Calculated properties

The V_Ti–F complex in cubic TiC (space group #225) (F in a Ti vacancy surrounded by 5 Ti and 2 C, C host atoms displaced from ideal sites, vacancy creation included, F supplied by HF decomposition to H<sub>2</sub>, removed Ti to pure Ti) was studied in DFT-r2SCAN (remark: not checked against measurements), where its E<sub>sol</sub> (no ZPE) equals 4.51 eV and its solution energy E<sub>sol</sub> including zero-point energy equals 4.46 eV.

A substitutional Au atom in hexagonal Hf (space group #194) was studied in optB86b-vdW on r²SCAN geometries (remark: not checked against measurements), where its heat of solution of Au from bulk gold equals -0.62 eV.

Within optB86b-vdW on r²SCAN geometries, Ta replacing Ir in tetragonal IrO<sub>2</sub> (space group #136) (remark: not checked against measurements) is found to have a solution energy of Ta relative to bulk Ta and bulk Ir of -5.91 eV.

Within rev-vdW-DF2 on r²SCAN+rVV10 geometries, one H2O molecule in glassy SnO<sub>2</sub> (min.-energy site, 1 cell, d(center–nearest atom) = 2.27 Å in pristine glass, min. contact d(H···O) = 1.40 Å) (remark: not checked against measurements; a learned potential made the glass; for the intact gas, which may also react with the glass) is found to have a dissolution energy (referenced to the free gas, negative if favorable) of -0.46 eV.

Mo replacing Rh in orthorhombic RhSi (space group #62) was studied in DFT-r2SCAN (remark: not checked against measurements), where its solution energy of Mo relative to bulk Mo and bulk Rh equals 1.99 eV.

atomic Ge incorporated interstitially in silicon-rich a-SiN:H ([H] = 13 at.%) (in charge state +4, E<sub>F</sub> = (E<sub>VBM</sub> + E<sub>CBM</sub>)/2, averaged over the most favourable site per cell) was studied in PBEsol on r²SCAN geometries (remark: not checked against measurements; the glass is a bond-switching model), where its incorporation energy with respect to bulk Ge equals 6.53 eV and its solution energy relative to an isolated Ge atom equals 2.38 eV.

Os in an interstitial position in hexagonal TaSi<sub>2</sub> (space group #180) was studied in RPBE on r²SCAN geometries (remark: not checked against measurements), where its heat of solution of Os from bulk osmium equals 3.19 eV.

Nb replacing Al in cubic AuAl<sub>2</sub> (space group #225) was studied in DFT-r2SCAN (remark: not checked against measurements), where its solution energy of Nb relative to bulk Nb and bulk Al equals 1.71 eV.

Within optB86b-vdW on r²SCAN geometries, interstitial Be in ZrB2 (space group P6/mmm) (remark: not checked against measurements; may not be converged with the cell's size; it pushes an atom of B off its site) is found to have a heat of solution of Be from bulk beryllium of 5.67 eV.

Within RPBE on rescaled r²SCAN geometries, F trapped at a vacancy of V in VSi2 (space group P6222) (F next to 3 Si, including the vacancy's formation, F taken from HF with release of H2, removed V referred to the pure element) (remark: not checked against measurements) is found to have an E<sub>sol</sub> (no ZPE) of 4.85 eV and a solution energy E<sub>sol</sub> with r²SCAN ZPE of 4.80 eV.

F in an interstitial position in hexagonal Re (space group #194) (lowest-energy site, F coordinated by 4 Re, relative to gas-phase F<sub>2</sub>) was studied in RPBE on rescaled r²SCAN geometries (remark: not checked against measurements), where its E<sub>sol</sub> (no ZPE) equals 2.49 eV and its solution energy E<sub>sol</sub> with r²SCAN ZPE equals 2.55 eV.

Rh replacing Co in cubic CoSi<sub>2</sub> (space group #225) was studied in PBEsol on r²SCAN geometries (remark: not checked against measurements), where its solution energy of Rh relative to bulk Rh and bulk Co equals 0.14 eV.

Within RPBE on r²SCAN geometries, V on Cu's site in CuAl2 (space group I4/mcm) (rich limits set by the pure elements or spontaneous vacancies, ignoring other compounds) (remark: not checked against measurements) is found to have a dissolution energy of V from bulk V (Cu-rich) of 1.05 eV and a dissolution energy of V from bulk V (Al-rich) of 0.60 eV.

Within RPBE on rescaled r²SCAN geometries, C trapped at a vacancy of Mo in MoP (space group P-6m2) (C next to 3 P and 1 Mo, including the vacancy's formation, C taken from CH4 with release of H2, removed Mo referred to the pure element) (remark: not checked against measurements) is found to have an E<sub>sol</sub> (no ZPE) of 5.64 eV and a solution energy E<sub>sol</sub> with r²SCAN ZPE of 5.12 eV.

Within DFT-r2SCAN, Re replacing Al in cubic Al<sub>3</sub>Sc (space group #221) (element-rich limits at μ<sub>i</sub> = μ<sub>i</sub>(pure element) or where a vacancy formation energy reaches zero, other compounds neglected) (remark: not checked against measurements) is found to have a dissolution energy of Re from bulk Re (Al-rich) of 0.46 eV and a dissolution energy of Re from bulk Re (Sc-rich) of -0.19 eV.

Within DFT-r2SCAN, Zn replacing Nb in trigonal Nb<sub>2</sub>N (space group #162) (remark: not checked against measurements) is found to have a solution energy of Zn relative to bulk Zn and bulk Nb of 2.27 eV.

Within r²SCAN+rVV10 on r²SCAN geometries, a single Zr atom inserted into an amorphous SiN:H network with 20 at.% H (in charge state +1, E<sub>F</sub> = (E<sub>VBM</sub> + E<sub>CBM</sub>)/2, averaged over the most favourable site per cell) (remark: not checked against measurements; the glass is a bond-switching model; the guest binds to a flaw of the glass in some cells) is found to have an incorporation energy with respect to bulk Zr of -0.25 eV and a solution energy relative to an isolated Zr atom of -6.20 eV.

Within DFT-r2SCAN, Ag replacing Ru in cubic RuTi (space group #221) (element-rich limits at μ<sub>i</sub> = μ<sub>i</sub>(pure element) or where a vacancy formation energy reaches zero, other compounds neglected) (remark: not checked against measurements) is found to have a dissolution energy of Ag from bulk Ag (Ru-rich) of 2.72 eV and a dissolution energy of Ag from bulk Ag (Ti-rich) of 1.03 eV.

Os in an interstitial position in cubic Mo<sub>3</sub>Si (space group #223) was studied in RPBE on r²SCAN geometries (remark: not checked against measurements; a lower, disordered structure isn't counted; it pushes an atom of Si off its site), where its heat of solution of Os from bulk osmium equals 6.45 eV.

atomic Sn incorporated interstitially in silicon-rich a-SiN:H ([H] = 13 at.%) (in charge state +2, E<sub>F</sub> = (E<sub>VBM</sub> + E<sub>CBM</sub>)/2, averaged over the most favourable site per cell) was studied in HSE06 on r²SCAN geometries (remark: not checked against measurements; the glass is a bond-switching model), where its solution energy relative to an isolated Sn atom equals 0.05 eV.

Within HSE06 on r²SCAN geometries, an extra Sn atom in phosphosilicate glass with one P to eight Si (in charge state +3, E<sub>F</sub> = (E<sub>VBM</sub> + E<sub>CBM</sub>)/2, averaged over the most favourable site per cell) (remark: not checked against measurements; the glass is a bond-switching model; charge or spin leaves the guest in some cells) is found to have a solution energy relative to an isolated Sn atom of 2.64 eV.

Pd in an interstitial position in orthorhombic TiSi<sub>2</sub> (space group #63) was studied in DFT-r2SCAN (remark: not checked against measurements), where its heat of solution of Pd from bulk palladium equals 1.58 eV.

Within DFT-r2SCAN, Mo replacing Nb in tetragonal NbAl<sub>3</sub> (space group #139) (remark: not checked against measurements) is found to have a solution energy of Mo relative to bulk Mo and bulk Nb of 0.43 eV.

The V_C–F complex in trigonal Ta<sub>2</sub>C (space group #164) (F coordinated by 6 Ta, vacancy formation energy included, F referenced to F<sub>2</sub> gas and removed C to elemental C) was studied in r²SCAN+rVV10 on rescaled r²SCAN geometries (remark: not checked against measurements), where its E<sub>sol</sub> (no ZPE) equals 1.52 eV and its solution energy E<sub>sol</sub> with r²SCAN ZPE equals 1.53 eV.